Computed values

At the r2SCAN level, cubic MgNi₂Ga [Fm-3m] shows a C44 of 96.96 GPa and a Voigt-Reuss-Hill Poisson ratio ν_VRH of 0.351. At the PET-OMat-S (machine-learned potential) level, WSeO6 [P4/mmm] shows a C44 of 74.92 GPa. According to PET-OMAD-S (machine-learned potential), tetragonal ordered Sn₀.₀₆₂₅Ge₀.₀₆₂₅Si₀.₈₇₅ [P-42m] has a C44 of 55.94 GPa, a Voigt-Reuss-Hill Poisson ratio ν_VRH of 0.267, a hardness (Vickers, empirical estimate) of 6.841 GPa, an aggregate compressional wave velocity V_P of 7.011 km s⁻¹, an aggregate shear-wave velocity V_S of 3.953 km s⁻¹ and a θ_D from the mean sound velocity of 475.1 K. At the MACE-MPA-0 (machine-learned potential) level, tetragonal Ba₂MnCrO₆ [P4/mmm] shows a C44 of 79.91 GPa. According to PBE, hexagonal InGa₂P₃ [P6₃mc] (on the lattice of InGa2As3) has a C44 of 30.85 GPa, a Voigt-Reuss-Hill Poisson ratio ν_VRH of 0.123, an aggregate compressional wave velocity V_P of 4.661 km s⁻¹, an aggregate shear-wave velocity V_S of 3.056 km s⁻¹ and a θ_D from the mean sound velocity of 337.7 K. At the PBEsol level, trigonal Cd₃SSeTe [P3m1] shows a C44 of 12.51 GPa, a Voigt-Reuss-Hill Poisson ratio ν_VRH of 0.366, an aggregate compressional wave velocity V_P of 3.545 km s⁻¹, an aggregate shear-wave velocity V_S of 1.630 km s⁻¹ and a θ_D from the mean sound velocity of 178.1 K. According to GFN1-xTB (tight binding), alpha-Ti has a C44 of 46.85 GPa. Measurements on Ti (P63/mmc) find a C44 of 46.7 GPa (hexagonal, single crystal, 293 K). According to SevenNet-0 (machine-learned potential), MnSiO3 [R-3] has a C44 of 42.50 GPa, a Voigt-Reuss-Hill Poisson ratio ν_VRH of 0.332, an aggregate compressional wave velocity V_P of 7.834 km s⁻¹, an aggregate shear-wave velocity V_S of 3.933 km s⁻¹ and a θ_D from the mean sound velocity of 612.0 K. At the PET-MAD-S 1.6 (machine-learned potential) level, trigonal Ge₃SSeTe [P3m1] (remark: doubtful: it relaxed to a cell whose proportions differ from the given one's by over 8%) shows a C44 of 31.87 GPa, a Voigt-Reuss-Hill Poisson ratio ν_VRH of 0.221, an aggregate compressional wave velocity V_P of 3.435 km s⁻¹, an aggregate shear-wave velocity V_S of 2.057 km s⁻¹ and a θ_D from the mean sound velocity of 234.2 K. According to PET-OMat-S (machine-learned potential), tetragonal CoGa₂ [P4/mmm] has a C44 of 48.93 GPa, a Voigt-Reuss-Hill Poisson ratio ν_VRH of 0.296, an aggregate compressional wave velocity V_P of 4.930 km s⁻¹, an aggregate shear-wave velocity V_S of 2.652 km s⁻¹ and a θ_D from the mean sound velocity of 360.3 K. According to SevenNet-l3i5 (machine-learned potential), trigonal AuCu₅Sn₆ [P-3m1] has a C44 of 28.28 GPa, a Voigt-Reuss-Hill Poisson ratio ν_VRH of 0.385, an aggregate compressional wave velocity V_P of 3.408 km s⁻¹, an aggregate shear-wave velocity V_S of 1.474 km s⁻¹ and a θ_D from the mean sound velocity of 182.6 K. At the MACE-MPA-0 (machine-learned potential) level, hexagonal Pd₆GeSi₂ [P-62m] shows a C44 of 83.12 GPa, a Voigt-Reuss-Hill Poisson ratio ν_VRH of 0.382, an aggregate compressional wave velocity V_P of 4.835 km s⁻¹, an aggregate shear-wave velocity V_S of 2.115 km s⁻¹ and a θ_D from the mean sound velocity of 289.4 K. According to MACE-MPA-0 (machine-learned potential), hexagonal Hf₃Si₃N₈ [P-6] has a C44 of 23.83 GPa and a Voigt-Reuss-Hill Poisson ratio ν_VRH of 0.436. According to PET-OMat-S (machine-learned potential), tetragonal MnFe₂Co₃ [P4/mmm] has a C44 of 112.8 GPa. At the MACE-MPA-0 (machine-learned potential) level, hexagonal Nb₅CN₄ [P-6m2] shows a C44 of 99.77 GPa. At the PET-OMat-S (machine-learned potential) level, tetragonal TiTaC₂ [P4/mmm] shows a C44 of 158.4 GPa. At the PET-OMAD-S (machine-learned potential) level, trigonal Cd₆S₃SeTe₂ [P3m1] shows a C44 of 13.29 GPa, a Voigt-Reuss-Hill Poisson ratio ν_VRH of 0.365, an aggregate compressional wave velocity V_P of 3.595 km s⁻¹, an aggregate shear-wave velocity V_S of 1.658 km s⁻¹ and a θ_D from the mean sound velocity of 182.6 K. According to MACE-MPA-0 (machine-learned potential), rhombohedral ordered In₀.₂₅Ga₀.₇₅Sb [R3m] has a C44 of 19.79 GPa. According to EAM (force field), AgAl7 [R-3m] has a C44 of 25.28 GPa, a Voigt-Reuss-Hill Poisson ratio ν_VRH of 0.354, an aggregate compressional wave velocity V_P of 5.694 km s⁻¹, an aggregate shear-wave velocity V_S of 2.708 km s⁻¹ and a θ_D from the mean sound velocity of 355.3 K. At the PET-OMat-S (machine-learned potential) level, tetragonal CoNi₄Si₁₀ [I4/m] shows a C44 of 58.61 GPa, a Voigt-Reuss-Hill Poisson ratio ν_VRH of 0.357, an aggregate compressional wave velocity V_P of 6.502 km s⁻¹, an aggregate shear-wave velocity V_S of 3.066 km s⁻¹ and a θ_D from the mean sound velocity of 435.4 K. According to PET-OMat-S (machine-learned potential), CrTaC2 [P4/mmm] (on the lattice of VTaC2) has a C44 of 120.1 GPa. According to PET-OMAD-S (machine-learned potential), rhombohedral Al₄Ta₃C₆ [R-3m] has a C44 of 145.4 GPa. At the EAM (force field) level, tetragonal FeAu₂Ni [P4/mmm] (remark: not the ground state) shows a C44 of 64.70 GPa, a Voigt-Reuss-Hill Poisson ratio ν_VRH of 0.376, an aggregate compressional wave velocity V_P of 3.672 km s⁻¹, an aggregate shear-wave velocity V_S of 1.638 km s⁻¹ and a θ_D from the mean sound velocity of 227.7 K. According to PET-OMAD-S (machine-learned potential), tetragonal TaNbCN [P4/mmm] has a C44 of 107.4 GPa, a Voigt-Reuss-Hill Poisson ratio ν_VRH of 0.287, an aggregate compressional wave velocity V_P of 6.670 km s⁻¹, an aggregate shear-wave velocity V_S of 3.647 km s⁻¹ and a θ_D from the mean sound velocity of 549.2 K. At the MACE-MPA-0 (machine-learned potential) level, rhombohedral Mg₂Au₃Zn [R-3m] shows a C44 of 20.70 GPa. According to PET-MAD-S 1.6 (machine-learned potential), InGaSb2 [R-3m] has a C44 of 40.90 GPa, a Voigt-Reuss-Hill Poisson ratio ν_VRH of 0.312, an aggregate compressional wave velocity V_P of 3.489 km s⁻¹, an aggregate shear-wave velocity V_S of 1.823 km s⁻¹ and a θ_D from the mean sound velocity of 205.5 K. According to PBE, cubic Li₃Ge [Fm-3m] has a C44 of 41.14 GPa and a Voigt-Reuss-Hill Poisson ratio ν_VRH of 0.198. At the PET-MAD-S 1.6 (machine-learned potential) level, tetragonal LiAgCl₂ [P4/mmm] shows a C44 of 11.15 GPa, a Voigt-Reuss-Hill Poisson ratio ν_VRH of 0.363, an aggregate compressional wave velocity V_P of 3.928 km s⁻¹, an aggregate shear-wave velocity V_S of 1.821 km s⁻¹ and a θ_D from the mean sound velocity of 224.9 K. At the PET-MAD-S 1.6 (machine-learned potential) level, rhombohedral Ti₂VTa₂C₅ [R-3m] shows a C44 of 198.8 GPa, a Voigt-Reuss-Hill Poisson ratio ν_VRH of 0.225, an aggregate compressional wave velocity V_P of 7.004 km s⁻¹, an aggregate shear-wave velocity V_S of 4.171 km s⁻¹ and a θ_D from the mean sound velocity of 631.5 K. According to PET-OMAD-S (machine-learned potential), hexagonal Ti₂NI [P-6m2] has a C44 of 56.41 GPa, a Voigt-Reuss-Hill Poisson ratio ν_VRH of 0.234, an aggregate compressional wave velocity V_P of 6.027 km s⁻¹, an aggregate shear-wave velocity V_S of 3.551 km s⁻¹ and a θ_D from the mean sound velocity of 475.6 K. According to PET-OMat-S (machine-learned potential), cristobalite-type BPO4 [I-4] (on the lattice of BAsO4) has a C44 of 68.79 GPa, a Voigt-Reuss-Hill Poisson ratio ν_VRH of 0.013, an aggregate compressional wave velocity V_P of 7.256 km s⁻¹, an aggregate shear-wave velocity V_S of 5.095 km s⁻¹ and a θ_D from the mean sound velocity of 718.7 K. According to PET-OMat-S (machine-learned potential), trigonal HfSiC₂ [P3m1] has a C44 of 16.76 GPa and a Voigt-Reuss-Hill Poisson ratio ν_VRH of 0.359.